crystal & symmetry & case & theory & remark & result \\
\hline
orthorhombic La$_{2}$Cu$_{2}$Ga & Immm & (100) face, film thickness 8.6 Å & PBEsol & - & mean density of states in a window of roughly ±0.2 eV centred on E$_{F}$ 0.965 states/eV per atom \\
hcp aluminium & - & - & r2SCAN+D3(BJ)-ATM & - & mean density of states in a window of roughly ±0.2 eV centred on E$_{F}$ 0.382 states/eV per atom; avg. Fermi velocity v$_{F}$ 15.27 10⁵ m/s \\
monoclinic Zr$_{2}$CoNi & P2$_{1}$/m & - & TASK & - & mean density of states in a window of roughly ±0.2 eV centred on E$_{F}$ 0.782 states/eV per atom \\
tetragonal Y$_{2}$NiAl$_{4}$Si$_{2}$ & I4/mmm & - & PBEsol & doubtful & mean density of states in a window of roughly ±0.2 eV centred on E$_{F}$ 0.352 states/eV per atom \\
orthorhombic Cr$_{4}$N & Fdd2 & (010) face, film thickness 9.2 Å & PBEsol & - & mean density of states in a window of roughly ±0.2 eV centred on E$_{F}$ 1.009 states/eV per atom \\
rhombohedral Ca$_{4}$Zn$_{2}$Al & R$\bar{3}$m & (0001) face, film thickness 8.4 Å & LDA & - & mean density of states in a window of roughly ±0.2 eV centred on E$_{F}$ 0.612 states/eV per atom \\
trigonal IrCo$_{3}$Ni$_{2}$ & P3m1 & (11$\bar{2}$0) face, film thickness 5.1 Å & r²SCAN & - & mean density of states in a window of roughly ±0.2 eV centred on E$_{F}$ 0.914 states/eV per atom; spin polarization around the Fermi energy -64.24 %; largest atomic spin magnetic moment 2.138 Bohr magnetons \\
SrLa$_{5}$Ag$_{6}$ & - & (010)-oriented slab, thickness ≈ 8 Å, indexed as {110} in the underlying cubic cell, Cu substituted for the outermost Ag & PBEsol & - & mean density of states in a window of roughly ±0.2 eV centred on E$_{F}$ 1.096 states/eV per atom \\
tetragonal UCuSb$_{2}$ & P4/nmm & - & PBEsol+SOC & - & mean density of states in a window of roughly ±0.2 eV centred on E$_{F}$ 1.563 states/eV per atom; largest atomic spin magnetic moment 1.730 Bohr magnetons; maximum absolute m$_{orb}$ over all atomic sites 2.471 Bohr magnetons \\
trigonal Si$_{3}$CGe$_{2}$ & P3m1 & (11$\bar{2}$0) face, film thickness 7.3 Å & LDA & - & mean density of states in a window of roughly ±0.2 eV centred on E$_{F}$ 0.189 states/eV per atom \\
NbSi & P213 & - & optB88-vdW & - & mean density of states in a window of roughly ±0.2 eV centred on E$_{F}$ 0.543 states/eV per atom \\
TaPt & - & (110)-oriented slab, ~9 Å thick ({11-22} of the parent hexagonal lattice), outermost Pt replaced by Cu & HSE06 & - & mean density of states in a window of roughly ±0.2 eV centred on E$_{F}$ 0.532 states/eV per atom \\